Calculated properties

[B2GP-PLYP-D3(BJ)//ωB97X-D3(BJ)] gas-phase dissociative ionization e⁻ + WF5(SMe) → WF4(SMe)⁺ + F + 2 e⁻ (remark: not checked against measurements): thermodynamic threshold energy at 0 K = 12.55 eV
[r²SCAN+rVV10] P21/c-phase ZrO₂ doped with calcium (3.12% of cations), with oxygen vacancies on 1.56% of oxygen sites for charge compensation and on another 1.56% without compensation, zero stress, one Zr₃₁CaO₆₂ special quasirandom structure (SQS) (remark: not checked against measurements): smallest of the three pseudocubic lattice parameters = 5.137 Å, intermediate edge length of the pseudocubic cell = 5.231 Å, longest pseudocubic lattice constant = 5.298 Å
[r²SCAN-D4//ωB97X-D3(BJ)] O-atom loss on electron ionization of gaseous SiOCl (products: SiCl⁺ + O + 2 e⁻) (remark: not checked against measurements): thermodynamic threshold energy at 0 K = 13.30 eV
[PBEsol on rescaled r²SCAN geometries] WC (P-6m2), free-standing 0.97 nm diameter [10-10] nanowire, 36 atoms per repeat, as W18C18, 300 K, current along the wire (remark: not checked against measurements; a slightly lower magnetic state may exist): ballistic conductance for a Fermi level shift of -0.2 eV = 3.36 G₀, ballistic conductance for a Fermi level shift of -0.1 eV = 1.86 G₀, ballistic conductance for a Fermi level shift of +0.1 eV = 3.81 G₀, ballistic conductance for a Fermi level shift of +0.2 eV = 2.50 G₀
[r2SCAN meta-GGA] amorphous Ga2O3, O vacancy holding one H (charge 0; as H on metal; the missing O was bonded to 3 Ga; nearest metals Ga at 1.7 Å, Ga at 1.8 Å, Ga at 2.1 Å, Ga at 3.4 Å and Ga at 3.4 Å) (remark: not checked against measurements; a learned potential made the glass; this form is never the stable one in HSE06): standard deviation of the full EPR spectrum due to In, Ga and H hyperfine splittings = 103.7 mT, RMS field spread σ_B of the whole In, Ga and H EPR hyperfine pattern about its center of gravity (largest single-nucleus contribution excluded) = 28.2 mT, PR_spin (fraction of cell, ≈180 atoms) = 0.037
[ωB97X-D3(BJ)] gaseous IrCl(OH)⁻, triplet, anion of: chloro(hydroxo)iridium: Hirshfeld charge on Ir = -0.27 e, Hirshfeld charge on Cl = -0.41 e, sum of Hirshfeld atomic charges over the OH ligand = -0.32 e, Hirshfeld spin density on Ir = 1.73, Hirshfeld spin density on Cl = 0.13, Hirshfeld spin population of the OH ligand = 0.14
[HSE06//r²SCAN+rVV10] initially bare Si(100), with buckled dimers (p(2×2)), after adsorbing 5.1 HBr per nm², 1.18 nm² cell (remark: a rebuilt layer, which a real surface needn't reach; r2SCAN+rVV10 missed its lab check on level shifts): modification-induced vacuum level shift, measured against the potential deep inside the slab = 0.38 eV
[DD-RSH-CAM] cubic CeO₂, Cᵢ (remark: r2SCAN misplaces the host's 4f levels; a lower state may be missing; this method missed its lab check): (4+/3+) CTL above the VBM = 3.12 eV, (4+/3+) CTL below the CBM = 2.02 eV
[LAK on r²SCAN geometries] a-InGaZnO (In:Ga:Zn = 1:2:1), O atom (bonded to 3 Ga; 2.32 Å from the defect) at interstitial H (charge -1; as a hydroxyl; nearest metals In at 2.6 Å, Ga at 2.6 Å, In at 2.6 Å, Ga at 2.9 Å and Ga at 3.3 Å) (remark: such values missed their lab check; a learned potential made the glass; metals trap two of the electrons, and in HSE06 such forms are almost never as stable as charge +1; includes a lasting rearrangement of the glass): ¹⁷O QCC (C_Q) = 5.64 MHz
[r²SCAN+rVV10//PBE0-D3(BJ)] the gas-phase reaction SiI(CH3)3 → Si(CH3)3 + I (remark: not checked against measurements): reaction enthalpy at 298 K = 329.2 kJ mol⁻¹
[harmonic transition-state theory on RPBE//rev-vdW-DF2] chlorine loss from Al(N(CH₃)₂)2Cl* to give Al(N(CH₃)₂)2* and Cl* on aluminum-terminated θ-CuAl₂(001): log10(k_f/s⁻¹) at 200 °C = 8.9, log10(k_f/s⁻¹) at 300 °C = 9.8, log10(k_f/s⁻¹) at 400 °C = 10.5, log₁₀(k_−1/s⁻¹), reverse step, per site with θ = 1 for each reacting adsorbate, T = 300 °C = 11.3, log10 of the probability of reaction per surface impingement from the gas at 300 °C = -0.1
[HISS] vacant O site near the interface of orthorhombic-phase Hf₀.₅Zr₀.₅O₂(100) on amorphous SiO₂, 3.0 Å into the orthorhombic Hf0.5Zr0.5O2 from interface 1, at a site bonded to 2 Hf + 2 Zr, Fermi level at the VBM of orthorhombic Hf0.5Zr0.5O2, against O2 molecules (remark: one site in one model; not checked against measurements): formation energy (q = +1) = 1.85 eV, formation energy (q = 0) = 6.69 eV, formation energy (q = -1) = 12.50 eV, formation energy (q = -2) = 18.58 eV
[LAK on r²SCAN geometries] low-density amorphous InGaZnO₄ (5.53 g/cm³), O atom (bonded to 1 In and 2 Ga at 1.83 to 2.22 Å), sample 1, generated by quenching, no defect introduced (remark: such values missed their lab check; a learned potential made the glass): ¹⁷O QCC (C_Q) = 3.81 MHz
[rev-vdW-DF2 on r²SCAN+rVV10 geometries] hydrogenated amorphous silicon-carbon alloy (a-SiC:H) with 42 at.% H (model composition Si₄₀C₄₄H₆₀), reaction Si-C + H2O → Si-OH + H-C of one molecule with one Si-C bond, at one 1.9 Å bond chosen for a low-lying TS, where the attacked Si has 4 C neighbors and the leaving C has 4 Si, at 86°, 121° and 122° to the bond (remark: barely checked against measurements; the glass is a bond-switching model; probably about 0.2 eV too low, to judge by coupled cluster on molecules): barrier height ΔE‡ relative to the infinitely separated molecule and glass = 1.14 eV, E_TS − E(lowest state of the molecule beside the bond) = 1.34 eV
[CCSD(T)//PBE0-D3(BJ)] the gas-phase reaction Cr(CO)5(SMe2) → Cr(CO)4(SMe2) + CO (remark: the program warned about an electronic state): bond strength as the dissociation enthalpy at T = 298 K = 154.7 kJ mol⁻¹
[DLPNO-CCSD(T)/CBS//B3LYP-D4 plus ωB97M-V/SMD solvation] aqueous Ge(OH)₃-H + H2O reaction (Ge-H cleavage), associative reaction in pure water with 3 more waters included explicitly (remark: this method missed its lab check; the change with temperature is unreliable; ωB97M-V's barriers for Ge and SiGe are far above those from measured etch rates): log10 of the Eyring rate constant per bond (s⁻¹) in pure water at 80 °C = -12.3, log10 of the Eyring rate constant per bond (s⁻¹) in pure water at 160 °C = -9.2